First-principles data

Q: What does DFT (LDA) give for HfO₆RuSr₂ in No. 12?
A: The magnetic moment is 0.19 μB/atom.